Computed values

InAlP2 (P-4m2) with S on 1.56% of the P sites (3.4×10²⁰ cm⁻³), ordered alloy, periodic array of neutral dopants, at the undoped r2SCAN lattice, no spin-orbit coupling by TASK on r2SCAN geometries (remark: not checked against measurements) -> energy of the conduction valley at 0.21 of the way from Γ to Z relative to the band edge (undoped host) 0.109 eV, change on doping in the energy of the conduction valley at 0.21 of the way from Γ to Z relative to the band edge -0.001 eV, energy of the conduction valley at R relative to the band edge (undoped host) 0.103 eV, change on doping in the energy of the conduction valley at R relative to the band edge 0.014 eV